Task: estimate the RPBE//rev-vdW-DF2 result for the C–C scission step star-C4* → CCC* + C* on the Mo (110) facet (star-C4: three bare carbon atoms around a fourth).
Answer: ETS − EIS, with the adsorbed reactant as initial state 0.30 eV

Q: What does optB88-vdW//rev-vdW-DF2 give for the reaction H2* → 2 H* on Ru(10-15) precovered with 2.4 (EtCp) per nm² (1.69 nm² cell) (remark: the same calculation in rev-vdW-DF2 missed its lab check on clean surfaces' barriers; it may split as it lands)?
A: The ETS − EIS, with the adsorbed reactant as initial state is 0.07 eV.